Computed values

Q: What does r2SCAN+D3(BJ) give for Sn5ZnO6 (Pmm2, orthorhombic) (+1% axial strain in the [010] direction)?
A: The direction-averaged hole mass m_h (harmonic mean) is 0.792 mₑ, the elastic strain energy is 0.158 meV atom⁻¹ and the longitudinal stress in uniaxial tension (+) or compression (−) is 0.313 GPa.

Task: estimate the DFT-PBEsol result for NbRuN2 (P-6, hexagonal).
Answer: cell parameter a 5.114 Å, cell parameter along the c axis 5.710 Å, calculated density 8.551 g/cm3, avg. NN distance r_NN 2.013 Å, min. Nb–1NN distance 2.129 Å and maximum first-shell bond length around niobium 2.155 Å

Q: What does DFT-r2SCAN give for CuScNF (P3m1, trigonal)?
A: The effective mass of electrons is 0.57 mₑ.

Task: estimate the DFT-r2SCAN result for In5Al3N4P4 (P3m1, trigonal) ((0001)-plane biaxial strain: +2%).
Answer: cell volume per atom 18.9 Å³/atom

Task: estimate the DFT-PBEsol result for Li4ScNbN4 (P2/m, monoclinic).
Answer: cell volume per atom 9.4 Å³/atom

Q: What does SevenNet-0 (machine-learned potential) give for Fe2Co2Ni (R3m, rhombohedral)?
A: The E_f is 0.07 eV/atom.

Q: What does DFT-PBEsol give for Ba2TiSnO6 (Fm-3m) (+0.8% biaxial strain in the (001) plane)?
A: The static ε_r is 34.0.

Task: estimate the SevenNet-l3i5+D3(BJ) (machine-learned potential) result for Li2TaNbO6 (C2, monoclinic) (+3.6% axial strain in the [010] direction).
Answer: cell volume per atom 12.2 Å³/atom